interface diffusion of Pd along the Cu(111)‖3C-SiC(111) coincidence interface (Si-terminated 3C-SiC), periodic interface cell with 13:9 surface cells, 13.9° between the lattices, SiC strain -1.4% × -1.4% by DFT-r2SCAN (remark: this method missed its lab check; an idealized interface) → energy of substitutional Pd relative to the lowest-energy Pd configuration there 0.00 eV, energy of the Pd–vacancy pair on the Cu lattice sites above the Pd ground-state configuration there 0.94 eV